At the PBE+D3(BJ) level, Sb substituting for W in TaWS4 (P-6m2) (1 in 4) (remark: doubtful) shows a density of states within about 0.4 eV of the Fermi energy of 0.444 states/eV per atom. According to DFT-PBE, the (1 1 0) surface of galena (lead(II) sulfide) (Fm-3m, No. 225) (t<sub>film</sub> = 8.3 Å) has a CBM depth below vacuum of 3.24 eV. As measured, PbS (Fm-3m) has an electron affinity of 4.6 eV (300 K). According to DFT (LDA), a Zn atom occupying a Mg lattice site in AlInMgO<sub>4</sub> (R3m, No. 160) (1 in every 4 substituted) (remark: doubtful: it includes the strain energy of another functional's geometry) has a substitutional energy of 2.36 eV. According to PBE0@PBE, a (0001)-oriented β-silicon nitride surface (t<sub>film</sub> = 4.4 Å) has a CBM depth below vacuum of 3.80 eV. Measurements on Si3N4 (amorphous) find an electron affinity of 2 eV. At the DFT-r2SCAN level, a neutral C monovacancy (site 3 of 3) in C<sub>5</sub>Ti<sub>8</sub> (R-3m, No. 166) (26 atoms per supercell) shows a density of states within about 0.4 eV of the Fermi energy of 0.541 states/eV per atom. At the rSCAN level, a P atom occupying a Te lattice site in a sheet of platinum ditelluride (dopant: P, 12.5%) shows a calculated HOMO-LUMO energy gap ΔE<sub>HL</sub> of 0.000 eV. At the DFT-PBE level, a (0 1 0)-oriented Cs<sub>4</sub>NiPdSb<sub>4</sub> surface (C2/m, No. 12) (t<sub>film</sub> = 11.3 Å) (remark: doubtful: the cells may differ in a second way, such as a distortion that only some of them made, so their differences needn't come from the stated change) shows a vacuum work function of 2.65 eV. At the DFT-PBE level, the (11-20) surface of CaEu (P-6m2) (9.7 Å film) shows a vacuum work function of 2.68 eV. At the SevenNet-l3i5 (machine-learned potential) level, a C atom occupying a Ge lattice site (site 2 of 2) in Ge<sub>3</sub>Si<sub>7</sub> (Cm, No. 8) (1 in every 9 substituted) shows a substitutional energy of 1.11 eV. According to DFT-PBEsol, a Pb atom occupying a Na lattice site in sodium indate (R-3m, No. 166) (dopant: Pb, 14.3%) has a cell parameter a of 3.283 Å, a c lattice constant of 16.75 Å, an average distance from the impurity site to the 6 nearest atoms of 2.512 Å and a volume change per atom of 4.965 %. At the DFT-PBEsol level, neutral antisite Ga on the P sublattice (site 1 of 2) in AsGa<sub>6</sub>P<sub>2</sub>Sb<sub>3</sub> (P3m1, No. 156) (36 atoms per supercell) shows an avg. 1NN radial relaxation around the defect (+ outward, − inward) of 0.024 Å and a largest host-atom relaxation distance of 0.070 Å. According to DFT (LDA), Mg<sub>3</sub>O<sub>8</sub>Zn<sub>5</sub> (Amm2, No. 38) has a cell parameter a of 3.200 Å, a b-axis length of 12.76 Å and a c lattice constant of 8.976 Å. At the DFT-PBE level, rock-salt nickel(II) oxide (remark: not the ground state) shows a density of states within about 0.2 eV of the Fermi energy of 0.710 states/eV per atom, a Fermi velocity averaged over the Fermi surface of 3.422 10⁵ m/s, a spin polarization near the Fermi level of -6.35 % and a largest local spin magnetic moment μ<sub>spin</sub> of 1.211 μ_B. In experiments on it, the ordered moment is 1.93 μB (for Ni). According to PBEsol+D3(BJ), a (11-20)-oriented AlBN<sub>2</sub> surface (R3m, No. 160) (t<sub>film</sub> = 7.1 Å) has a CBM depth below vacuum of 2.87 eV. At the DFT-HSE06 level, a (1 0 0)-oriented CdHg<sub>4</sub>S<sub>5</sub> surface (Imm2, No. 44) (t<sub>film</sub> = 8.3 Å) shows a VBM depth below vacuum of 6.23 eV. At the DFT-r2SCAN level, wulfenite (lead(II) molybdate) (remark: doubtful: it includes the strain energy of another functional's geometry) shows an E<sub>form</sub> of -2.05 eV per atom. Experiment gives it a formation enthalpy of -1051.9 kJ/mol (wulfenite, 298.15 K).